According to DFT (r2SCAN), Au at the Ga position (AuGa) in GaAs (charge -2, atom: As with 3 Ga at 2.41 Å and 1 Au at 2.48 Å, 2.5 Å from the defect) has a QTAIM atomic charge of As in the ground state of -0.48 e and a Bader charge difference Δq of As (defective minus pristine crystal) of 0.19 e.
According to DFT (r2SCAN), decohesion at a (001) layer of arsenic atoms substituting for silicon in MoSi$_{2}$ [I4/mmm] (C11b structure, 2.44 As per nm² or 1 per 4 primitive cells of the plane, charge-neutral cell, cleaved between atomic planes 1.33 Å apart, Si-terminated on both sides, As at the relaxed surface after cleavage) has a q$_{Bader}$(As) of -0.36 e, a closest As-Mo contact of 2.671 Å and a vertical position of As with respect to the outermost host atom (positive outward) of 0.24 Å.